Calculated properties

single Pt adatom on Cl-terminated Si(111) (one Cl per surface Si atom); r2SCAN+rVV10 (remark: the saddle lies beneath the surface); nearest-neighbor Si distance at the saddle point of the minimum-barrier hop: 2.35 Å; transition-state height above the clean surface's topmost atom, for the lowest-barrier hop: -3.26 Å; absolute Hirshfeld spin moment of the adatom at the saddle point of the easiest hop: 0.00 μB